Simulation summary

r²SCAN on HSE06 geometries predicts that Ti on Hf's site in HfZrO4 (Pc) (polar orthorhombic phase, Hf and Zr in alternate (001) planes, charge -1, spin 1/2, about C1 symmetry, nucleus: O with 1 Ti at 2.06 Å, 1 Zr at 2.09 Å and 1 Hf at 2.11 Å, 2.06 Å from the atom with the most spin) has a ¹⁷O CQ of 1.89 MHz and a Voronoi atomic spin population ρ of 0.016 electrons.
r²SCAN on HSE06 geometries predicts that interstitial nitrogen in IGZO (InGaZnO4) (P2/m, No. 10) (Ga and Zn ordered in rows, charge +1, spin 1, about Cs symmetry, nucleus: O with 1 Ga at 1.93 Å and 3 In at 2.19 to 2.23 Å, 2.66 Å from the atom with the most spin) (remark: this charge is never the stable one) has a ¹⁷O CQ of 0.98 MHz and a Voronoi atomic spin population ρ of 0.039 electrons.
PBEsol on HSE06 geometries gives a carbon dopant on an oxygen site in zinc oxide (ZnO) (charge 0, spin 1, about C1 symmetry, nucleus: O with 4 Zn at 1.97 to 2.00 Å, 3.18 Å from the atom with the most spin, mean of 2 alike) (remark: the sign means little, as η is near 1) a ¹⁷O CQ of 0.48 MHz.
r²SCAN on HSE06 geometries predicts that an oxygen divacancy (V(O)–V(O)) in zircon-type hafnium silicate (charge -1, spin 1/2, about C1 symmetry, nucleus: O with 1 Si at 1.62 Å and 2 Hf at 2.23 to 2.27 Å, 2.27 Å from the atom with the most spin) (remark: this charge is never the stable one) has a ¹⁷O CQ of 2.76 MHz and a Voronoi atomic spin population ρ of 0.023 electrons.
r²SCAN on HSE06 geometries predicts that the vacancy-aluminum pair (V(O)–Al(Hf)) in monoclinic hafnium oxide (P21/c, No. 14) (charge +2, spin 1/2, on the O site with 3 Hf at a mean 2.08 Å, about C1 symmetry, nucleus: O with 3 Hf at 2.02 to 2.21 Å, 2.56 Å from the atom with the most spin) has a ¹⁷O CQ of -1.22 MHz and a Voronoi atomic spin population ρ of 0.064 electrons.
r²SCAN on HSE06 geometries gives the oxygen-oxygen pair (O(C)–O(C)) in 4H-silicon carbide (4H polytype, charge -1, spin 1/2, on the hexagonal site of C and the hexagonal site of C, about C1 symmetry, nucleus: O with 3 Si at 1.67 to 1.92 Å, part of the defect, 1.86 Å from the atom with the most spin) a ¹⁷O CQ of 3.82 MHz and a Voronoi atomic spin population ρ of 0.029 electrons.
r²SCAN on HSE06 geometries gives the vacancy-magnesium pair (V(O)–Mg(Si)) in alpha-quartz silica (charge +1, spin 1/2, about C1 symmetry, nucleus: O with 1 Si at 1.67 Å and 1 Mg at 1.96 Å, with the most spin) (remark: HSE06, which gave the structure, may spread the hole too far) a ¹⁷O CQ of -11.0 MHz and a Voronoi atomic spin population ρ of 0.692 electrons.
HSE06 hybrid DFT gives the aluminum self-interstitial in alpha-alumina (charge 0, spin 1/2, about C3 symmetry, nucleus: O with 3 Al at 1.75 to 1.80 Å, 2.94 Å from the atom with the most spin, mean of 3 alike) (remark: the state is in doubt; the sign means little, as η is near 1) a ¹⁷O CQ of -3.44 MHz and an EFG asymmetry parameter η of 0.92.
r²SCAN on HSE06 geometries predicts that the vacancy-fluorine pair (V(In)–F(O)) in bixbyite indium oxide (Ia-3, No. 206) (charge -1, spin 1/2, on the In site with 6 O at a mean 2.19 Å, about C1 symmetry, nucleus: O with 3 In at 2.17 to 2.28 Å, with the most spin) (remark: this charge is never the stable one) has a ¹⁷O CQ of -11.4 MHz and a Voronoi atomic spin population ρ of 0.803 electrons.
r²SCAN on HSE06 geometries predicts that a phosphorus dopant on an oxygen site in β-gallium oxide (charge 0, spin 1/2, on the O site with 3 Ga at a mean 1.91 Å, about Cs symmetry, nucleus: O with 3 Ga at 1.85 to 1.95 Å, 2.83 Å from the atom with the most spin, mean of 2 alike) (remark: this charge is never the stable one) has a ¹⁷O CQ of 5.10 MHz and a Voronoi atomic spin population ρ of 0.061 electrons.
r²SCAN on HSE06 geometries predicts that the zirconium self-interstitial in monoclinic zirconia (P21/c, No. 14) (charge -1, spin 1/2, about C1 symmetry, nucleus: O with 4 Zr at 2.14 to 2.26 Å, 2.15 Å from the atom with the most spin) (remark: the sign means little, as η is near 1) has a ¹⁷O CQ of -0.63 MHz.
r²SCAN on HSE06 geometries gives an oxygen vacancy in A-lanthanum oxide (charge -2, spin 1, on the O site with 4 La at a mean 2.39 Å, about C3v symmetry, nucleus: O with 4 La at 2.34 to 2.43 Å, 4.64 Å from the atom with the most spin, mean of 3 alike) a ¹⁷O CQ of -0.58 MHz and a Voronoi atomic spin population ρ of 0.031 electrons.
PBEsol on HSE06 geometries gives a copper dopant on a silicon site in sinoite (disilicon dinitride oxide) (charge +1, spin 2, about C1 symmetry, nucleus: O with 1 Si at 1.61 Å and 1 Cu at 1.78 Å, 1.78 Å from the atom with the most spin) (remark: the sign means little, as η is near 1) a ¹⁷O CQ of -3.17 MHz.
r²SCAN on HSE06 geometries predicts that an iron dopant on a titanium site in anatase titanium dioxide (I41/amd, No. 141) (charge +2, spin 2, about Cs symmetry, nucleus: O with 1 Fe at 1.78 Å and 2 Ti at 2.03 to 2.06 Å, 1.78 Å from the atom with the most spin) (remark: a lower, rearranged state exists) has a ¹⁷O CQ of -5.95 MHz and a Voronoi atomic spin population ρ of 0.100 electrons.
r²SCAN on HSE06 geometries gives an oxygen divacancy (V(O)–V(O)) in magnesium oxide (MgO) (charge +1, spin 1/2, about D2h symmetry, nucleus: O with 6 Mg at 2.05 to 2.12 Å, 2.09 Å from the atom with the most spin, mean of 4 alike) a ¹⁷O CQ of -0.41 MHz and a Voronoi atomic spin population ρ of 0.011 electrons.